DFT results

Task: estimate the DFT-PBEsol result for Ni migration by the interstitial mechanism in CaF2 [Fm-3m] (path: the lowest for long-range travel, charge 0) (remark: not checked against measurements).
Answer: lowest principal value of the saddle's elastic dipole less the ground state's orientation average (positive if it expands the crystal) -7.4 eV, middle principal value of the saddle's elastic dipole less the ground state's orientation average (positive if it expands the crystal) -5.2 eV and highest principal value of the saddle's elastic dipole less the ground state's orientation average (positive if it expands the crystal) -2.5 eV